First-principles data

- gaseous BMe2(acac)⁺, doublet, cation of: (acetylacetonato)dimethylborane: ωB97X-D3(BJ) min. B-C distance (centre to ligand) 1.562 angstrom, longest center-to-ligand B–C distance 2.124 angstrom, center–ligand internuclear distance R(B–O) 1.430 angstrom, C–B–C valence angle 100 deg, smallest angle between B–C and B–O bonds at the same B atom 98 deg, largest C–B–O bond angle 119 deg